Simulation summary

Compound, System, Theory, Remark, "Solution energy, taking up wurtzite ZnO and giving off monoclinic HfO₂ [eV per Zn]", "Change in the vacuum-level step ΔE_vac due to doping (high-E_vac minus low-E_vac surface, labeled before doping) [eV]"
a free-standing (001) film of 6 cation layers cut from monoclinic (P21/c) Hf0.5Zr0.5O2, "Hf and Zr in alternate planes, 2×1 cell, bare, doped with 1 Zn for Hf and 1 O vacancy per 53 Å² cell, dopants in the second cation layer at the face with the lower vacuum level before doping", PBEsol on r2SCAN+rVV10 geometries, not checked against measurements, 0.821, -0.45